{"formula": "NH2⁻ + SnF2(NH2) fragmentation channel in DEA to gaseous SnF2(NH2)2", "xc": "r2SCAN-D4//ωB97X-D3(BJ)", "remark": "not checked against measurements", "thermochemical threshold at 0 K [eV]": 2.23}
{"formula": "low-density a-InGaZnO4 (ρ = 5.53 g/cm³)", "case": "O atom (bonded to 1 In, 1 Ga and 1 Zn at 1.87 to 2.11 Å), defect-free quenched configuration #4", "xc": "HSE06 on r2SCAN geometries", "remark": "such values missed their lab check; a learned potential made the glass", "electric quadrupole coupling constant C_Q of the O-17 nucleus [MHz]": 5.41}